Calculated properties

[r2SCAN molecular dynamics] chlorinated rutile TiO2(110), with 2.6 terminal Cl and 2.6 bridging Cl per nm², recoil ejection of TiCl from the surface, kick along the outward normal to the group TiCl as a whole, which has 5 Ti-O bonds to the surface and whose Ti lies 2.21 Å below the highest atom, 1.15 nm² cell at 0 K, one trajectory after a recoil of 23.34 eV: kinetic energy of the TiCl along the normal (at 7.38 fs) = 22.13 eV, kinetic energy of the TiCl along the normal (at 14.93 fs) = 18.79 eV, kinetic energy of the TiCl along the normal (at 22.81 fs) = 14.55 eV, kinetic energy of the TiCl along the normal (at 31.3 fs) = 11.03 eV, kinetic energy of the TiCl along the normal (at 42.47 fs) = 7.72 eV, kinetic energy of the TiCl along the normal (at 56.11 fs) = 5.20 eV